We ran r2SCAN+rVV10 on NH3 adsorbed on bare Cu(100) (coverage 0.99 per nm², intact) and found that its shortest interfacial N-Cu bond, adsorbate N to substrate Cu is 2.07 Å and its largest change in d(N–H) from the free to the adsorbed molecule is 0.003 Å.